First-principles data

MgNi3 (C2/m, #12) by r2SCAN meta-GGA => electronic DOS in a window of about ±0.4 eV centered on the Fermi energy 0.932 states/eV per atom, spin polarization ratio near the Fermi energy -49.27 %, maximum local spin moment 0.539 μ_B